First-principles data

Calculations on Sc3In2GaN6 in P3m1, trigonal with vdW-DF-C09 yield an average electron effective mass of 0.21 m_0.
Calculations on ordered Si0.5Ge0.125Sn0.375 in R3m, rhombohedral with DFT-PBEsol yield a density of states N(E) averaged over approximately EF ± 0.2 eV of 0.199 states/eV per atom, a GH of 27.87 GPa, an E_VRH of 72.27 GPa, an elastic constant C11 of 91.47 GPa, an elastic constant C12 of 40.06 GPa and an elastic constant C13 of 38.12 GPa.